Simulation summary

Task: estimate the AM05 result for a Pt substitutional on Ge (Pt_Ge) in kesterite Cu2GeS4Zn (on 1 of 4 sublattice sites) (remark: doubtful: it includes the strain energy of another functional's geometry).
Answer: substitution energy E_sub 1.65 eV

Task: estimate the PBEsol result for Hg substituting for Zn (site 1 of 3) in MgLa2Pt3Zn4 in C222 (1 in 12).
Answer: substitution energy E_sub 0.42 eV